Calculated properties

a 4-atom Re cluster on monolayer MoS2, lowest form found, unreacted with the surface
functional: HSE06+D3(BJ)//r2SCAN+rVV10
remark: the same calculation in r2SCAN+rVV10 missed its lab check; the intact adatom is only metastable; rests on an intact structure that is metastable against reacting with the surface
binding energy per atom relative to isolated adatoms (positive = bound): 2.45 eV

HfZrO4 [Pc], F on O's site next to interstitial H, on the O site with 1 Hf + 2 Zr neighbours at a mean 2.11 Å, net spin 1 μB at charge -1 and 0 μB at charge -2
functional: DFT-r2SCAN
remark: one charge is never the lowest (negative U); the host also self-traps holes; such energies were too low in their lab check
vertical PL energy, valence band hole captured by the defect at q = -2: 2.96 eV

Ru (ruthenium) [Fm-3m, No. 225], under a constant hydrostatic tension of 2 GPa, in tension along [111], other stresses relaxed, stress and strain counted from the hydrostatic state
functional: DFT-r2SCAN
remark: past the first instability in r2SCAN
volumetric strain at a tensile strain of 5%: 3.3 %
volumetric strain at a tensile strain of 7.5%: 5.1 %
volumetric strain at a tensile strain of 10%: 7.0 %
volumetric strain at a tensile strain of 12.5%: 8.7 %
volumetric strain at a tensile strain of 15%: 10.4 %
volumetric strain at a tensile strain of 17.5%: 12.1 %

uncovered (0001) face of alpha-phase Al2O3, reaction BCl3 → BCl2* + Cl* (dissociative adsorption), 1.37 nm² cell
functional: ωB97M-V//r2SCAN+rVV10
remark: r2SCAN+rVV10 missed its lab check on barriers; the product has a lower form
reverse activation energy: 0.17 eV

RuTi [Pm-3m, No. 221], nickel replacing ruthenium, rich limits set by the pure elements or spontaneous vacancies, ignoring other compounds
functional: optB86b-vdW on r2SCAN geometries
remark: not checked against measurements
defect formation energy of dissolved Ni, Ru-rich chemical potentials, bulk Ni reference: 1.06 eV
defect formation energy of dissolved Ni, Ti-rich chemical potentials, bulk Ni reference: -0.47 eV

C (carbon) [Fd-3m, No. 227], complex of silicon on a lattice site and nitrogen on a lattice site, charge 0, spin 1/2, about Cs symmetry, nucleus: C with 4 C at 1.53 to 1.55 Å, 2.35 Å from the atom with the most spin
functional: DD-PBE0 on HSE06 geometries
carbon-13 contact hyperfine coupling: 26.1 MHz
¹³C anisotropic hyperfine parameter b (A∥ = a + 2b): 2.27 MHz
N↑ − N↓ in the atom's Voronoi cell: 0.022 electrons

TaI5 adsorbed on the N(CH3)2-precovered Si-terminated TaSi2(10-12) surface (3.9 N(CH3)2/nm²), 1.53 nm² cell
functional: optB88-vdW//rev-vdW-DF2
remark: a rough estimate, and no saddle
E_barrier for adlayer penetration, from the gas phase: 1.30 eV

W (tungsten) [Pm-3n, No. 223], vacancy-trapped boron, the lowest of the inequivalent W sites
functional: RPBE on rescaled r2SCAN geometries
remark: not checked against measurements
log10 of the vacancy concentration per host atom required to trap 50% of the B at 100 °C: -40.7
log10 of the vacancy concentration per host atom required to trap 50% of the B at 400 °C: -22.6
log10 of the vacancy concentration per host atom required to trap 50% of the B at 800 °C: -14.3